Simulation summary

At the GGA-PBE level, ThMg2 (Fd-3m) shows an E_form of 0.01 eV atom⁻¹. As measured, ThMg2 (phase not stated) has a formation enthalpy of -7.5 kcal/mol, or -0.108 eV/atom (298 K).

At the r²SCAN level, BeCN2 (Pna2_1) shows a ρ_calc of 3.32 g cm⁻³.

According to VASP (PBEsol), NbRu (B2) at ruthenium richness 0 has a mean specific surface energy of 2.10 J m-2, a work function variability of 393 meV and a mean surface stress ⟨f⟩ of 3.52 N/m.

At the r²SCAN level, PaIr3 (Pm-3m) shows a computed E_gap of 0.00 eV.

According to GGA-PBEsol, the Ge(111) surface with 2/3 ML of Cl and 1/3 ML of As at a strain of +3% has a reaction energy for surface grafting of -0.298 eV per site.

According to HSE, cubic Li3Bi (Fm-3m) has a computed Eg (direct) of 1.63 eV.

According to HSE06, with the vacuum from r2SCAN+rVV10, the (11-20) surface of r-BN (R3m) (atoms: as cut) has an IP (HSE06) of 7.30 eV and an EA (HSE06) of 1.84 eV. In the lab, BN (cubic, F-43m) shows an electron affinity of -0.3 eV.

According to PET-MAD, the (001) face of ErScIr2Ga4 (Amm2) has a ΔE_ads of undissociated CH4 (relaxed and computed with an ML potential) of -0.35 eV.

At the DFT code (LDA, charged gate) level, H|Si3Ge1|F at +1% strain with 18×10¹² holes per cm² shows a gate electrode voltage of -1.55 V and a capacitance-equivalent thickness (CET) of 1.91 nm.

According to r2SCAN+rVV10, 2H-WS2 (P6_3/mmc) has a ρ_calc of 7.58 g cm⁻³, a signed distance to the hull of all other phases (positive above) of -916 meV per atom and a cohesive energy of 5.77 eV atom⁻¹. Experiment gives it a density of 7.5 g/cm³ (hexagonal, 298 K) and a cohesive energy of 5.71 eV per atom (heats of formation).

At the r²SCAN level, ScCu2Si2 (I4/mmm) shows a magnetization M of 0.00 Bohr magnetons per atom.

According to r2SCAN+rVV10, the (001) surface of Rb2PdPt2S4 (Fmmm) has a surface formation energy of 0.19 J m-2.

According to VASP (PBEsol with hybrid band edges), (Na, Pb)-codoped SnS (10^16.5 and 10^19.4 cm⁻³, respectively) grown at 350 °C and an anion share of 1 (remark: an upper limit) has a log10 of the compensating charge density in cm⁻³ of 12.

According to r²SCAN, the (110) surface of ZrPtZn2 (Fm-3m) has a surface formation energy of 1.44 J m-2.

According to RPBE, the Cu3Ga/Ir/Ru(0001) surface under −1% strain at 300 °C and 10000 Pa (remark: counted from water less hydrogen) has an energy of O* of 0.92 eV.

At the VASP (PBEsol with hybrid band edges) level, MoSe2 with C doping at a level of 10^17 cm⁻³ (growth conditions: 900 °C, anion share 0) (remark: an upper limit) shows a log10 of the compensating charge density in cm⁻³ of 12.

According to r2SCAN+rVV10, BaSnI (P-3m1) has a computed E_gap of 0.00 eV.

According to r²SCAN, Mn4Cu3As4 (Pm) has a magnetization M of 0.00 Bohr magnetons per atom.

According to r²SCAN, Si: silicon with 1 C and 3 O added, and 1 Si removed, structure f692e9 has a ΔE vs. initial structure of -0.64 eV.

At the GGA-PBE level, LaZrOs4 (P-3m1) shows a ρ_calc of 15.11 g cm⁻³, a signed distance to the hull of all other phases (positive above) of 44 meV per atom, a cohesive energy of 7.53 eV atom⁻¹ and a N(EF) of 0.92 per eV per atom.

According to r²SCAN, Tm2S3 (Pnma) has an E_form of -2.38 eV atom⁻¹.

At the r2SCAN+rVV10 level, ordered GaSb0.25As0.75 (Pmc2_1) shows a ρ_calc of 5.44 g cm⁻³, a signed distance to the hull of all other phases (positive above) of 23 meV per atom and a cohesive energy of 3.37 eV atom⁻¹.

According to HSE, GaGe14VO32 (Cm) has a computed SOC-corrected band gap of 1.89 eV.

According to r2SCAN+rVV10, BaAu2O4 (Cmmm) has a ρ_calc of 8.26 g cm⁻³, a signed distance to the hull of all other phases (positive above) of 113 meV per atom and a cohesive energy of 4.18 eV atom⁻¹.

According to r²SCAN, Hf2NiGa8 (P4/mmm) has an atomic volume of 16.2 Å³/atom.

At the DFT code (rVV10) level, Zn MOF-74 with Zn on 3 of six sites and N on its rings shows a PH3 binding strength of 70.0 kJ/mol, a CO2 binding strength of 40.8 kJ/mol, a largest cavity diameter of 11.4 Å and a PLD of 11 Å.

At the r²SCAN level, SrLaCuO4 (I4mm) shows an E_form of -2.50 eV atom⁻¹.

At the r²SCAN level, Rh2FeSn (Fm-3m) shows an atomic volume of 15.0 Å³/atom.

According to GGA-PBE, Sc2Be2I (P-6m2) has an atomic volume of 19.1 Å³/atom.

At the VASP (PBEsol) level, Nb-doped MoS2 (10^19 cm⁻³) grown at 700 °C with an anion share of 0.7 (remark: in holes, at the solubility limit) shows a log₁₀ of the upper limit on doping in cm⁻³ of 20.64.

At the HSE06, with the vacuum from r2SCAN+rVV10 level, the (0001) face of Na2PdCl6 (R-3) shows an IP (HSE06) of 8.48 eV and an EA (HSE06, most stable surface) of 5.84 eV.

According to r²SCAN, WMo2Fe2P5 (P-6m2) has an E_form of -0.52 eV atom⁻¹.